With r2SCAN meta-GGA, we obtain for SrLa2O4 in Fd-3m a distance to the next valence band of 0.00 eV.
Calculations on Li4Y3SbS8 in R-3m with r2SCAN meta-GGA yield a distance to the next valence band of 1.19 eV.
Calculations on PaBr5 in P21/c with r2SCAN+rVV10 yield a distance to the next valence band of 0.00 eV.
With r2SCAN meta-GGA, we obtain for YCuSnS3 in Ama2 a distance to the next valence band of 0.01 eV.
With r2SCAN+rVV10, we obtain for C20H34N4O4S2 in P-1 a distance to the next valence band of 0.00 eV.
With r2SCAN meta-GGA, we obtain for Cs2RbNdF6 in P21/c a distance to the next valence band of 0.00 eV.
With r2SCAN+rVV10, we obtain for Cd5Te4S in R3m a distance to the next valence band of 0.00 eV.
Calculations on C12H15ClN2OS in P-1 with r2SCAN+rVV10 yield a distance to the next valence band of 0.01 eV.
With r2SCAN+rVV10, we obtain for K4OIBr in I4mm a distance to the next valence band of 0.00 eV.
Calculations on YAuGeTe3 in P21/m with r2SCAN+rVV10 yield a distance to the next valence band of 0.01 eV.
Calculations on Cs2NaInI6 in Fm-3m with r2SCAN+rVV10 yield a distance to the next valence band of 0.00 eV.
Calculations on C9H19O4PSi in P21 with r2SCAN+rVV10 yield a distance to the next valence band of 0.00 eV.
Calculations on Rb2Mg2O3 in P21/c with r2SCAN meta-GGA yield a distance to the next valence band of 0.00 eV.
With r2SCAN+rVV10, we obtain for RbMgCl3 (rubidium magnesium chloride) in P63/mmc a distance to the next valence band of 0.02 eV.
With r2SCAN+rVV10, we obtain for C12H16N6Zn in Fddd a distance to the next valence band of 0.00 eV.
Calculations on Cs3At2Br in P-3m1 with r2SCAN+rVV10 yield a distance to the next valence band of 0.00 eV.
Calculations on Ba4Sn3O10 in I4/mmm with r2SCAN meta-GGA yield a distance to the next valence band of 0.00 eV.
Calculations on ZrMo2O8 (zirconium molybdate) in C2/m with r2SCAN+rVV10 yield a distance to the next valence band of 0.17 eV.
With r2SCAN+rVV10, we obtain for CsScV2S7 in C2 a distance to the next valence band of 0.06 eV.
Calculations on CaGa2S4 (calcium thiogallate) in P21/c with r2SCAN meta-GGA yield a distance to the next valence band of 0.00 eV.
With r2SCAN meta-GGA, we obtain for Li3CuTe2 in Ibam a distance to the next valence band of 0.04 eV.
With r2SCAN+rVV10, we obtain for C3H5N5O2 in C2/c a distance to the next valence band of 0.00 eV.
Calculations on Fr2Li2SiO4 in P-1 with r2SCAN meta-GGA yield a distance to the next valence band of 0.01 eV.
Calculations on Cs2Cu2HgCl6 in C2/m with r2SCAN+rVV10 yield a distance to the next valence band of 0.06 eV.
With r2SCAN+rVV10, we obtain for TaOBr3 in C2/m a distance to the next valence band of 0.01 eV.
With r2SCAN+rVV10, we obtain for CuGaI4 in I-4 a distance to the next valence band of 0.00 eV.
Calculations on C5H13NO in P21/c with r2SCAN+rVV10 yield a distance to the next valence band of 0.00 eV.
With r2SCAN meta-GGA, we obtain for Li2CeHgSe4 in P2/m a distance to the next valence band of 0.56 eV.
Calculations on Nb2O5 (niobium pentoxide) in P212121 with r2SCAN meta-GGA yield a distance to the next valence band of 0.00 eV.
With r2SCAN+rVV10, we obtain for Rb2K3NaBr6 in C2/m a distance to the next valence band of 0.00 eV.
With r2SCAN meta-GGA, we obtain for LaGeS3 in P21/c a distance to the next valence band of 0.27 eV.
Calculations on KTl2AlF6 in Fm-3m with r2SCAN meta-GGA yield a distance to the next valence band of 0.12 eV.